Computed values

We ran HSE06+D3 on Pb2CdI6 (P-31m) (at 1.5 GPa) (remark: without LO-TO splitting) and found that its highest-frequency Γ mode without LO–TO splitting is 125 cm^-1. When orthorhombic Sn$_{2}$CN$_{4}$ (#41) (+2.4% uniaxial strain parallel to [001]) is calculated with PBEsol (remark: without LO-TO splitting), the highest-frequency Γ mode without LO–TO splitting is 2159 cm^-1. We ran vdW-DF2 on trigonal TiLuSbO$_{6}$ (#149) (remark: without LO-TO splitting) and found that its highest-frequency Γ mode without LO–TO splitting is 635 cm^-1. When orthorhombic Pt$_{2}$Nb$_{3}$V$_{3}$ (#25) is calculated with PBEsol (remark: without LO-TO splitting), the highest-frequency Γ mode without LO–TO splitting is 308 cm^-1. We ran PBEsol on hexagonal Pt$_{2}$Te (#194) (remark: without LO-TO splitting) and found that its highest-frequency Γ mode without LO–TO splitting is 170 cm^-1. When monoclinic Bi$_{4}$AlIn$_{3}$ (#6) is calculated with PBEsol (remark: without LO-TO splitting), the highest-frequency Γ mode without LO–TO splitting is 264 cm^-1. We ran MACE-MPA-0 (machine-learned potential) on tetragonal NiPt$_{4}$Co (#123) (+0.75% uniaxial strain parallel to [100]) (remark: without LO-TO splitting) and found that its highest-frequency Γ mode without LO–TO splitting is 227 cm^-1. We ran PBEsol on Ba2Zn4Al2SiGe (Amm2) (-2.25% uniaxial strain along [001]) (remark: without LO-TO splitting) and found that its highest-frequency Γ mode without LO–TO splitting is 354 cm^-1. When orthorhombic Pb$_{3}$BaSe$_{4}$ (#65) is calculated with HSE06 (remark: without LO-TO splitting), the highest-frequency Γ mode without LO–TO splitting is 153 cm^-1. When In2Ga2Al3As7 (R3m) is calculated with PET-MAD-S 1.6 (machine-learned potential) (remark: without LO-TO splitting), the highest-frequency Γ mode without LO–TO splitting is 378 cm^-1. We ran MACE-MPA-0 (machine-learned potential) on monoclinic Zn$_{3}$HgS$_{2}$Se$_{2}$ (#6) (under uniaxial strain of +3% in the [100] direction, other dimensions fixed) (remark: without LO-TO splitting) and found that its highest-frequency Γ mode without LO–TO splitting is 278 cm^-1. We ran r²SCAN on tetragonal Cu$_{2}$NiNb (#99) (at the lattice parameters of MoNiCu$_{2}$) (remark: without LO-TO splitting) and found that its highest-frequency Γ mode without LO–TO splitting is 284 cm^-1.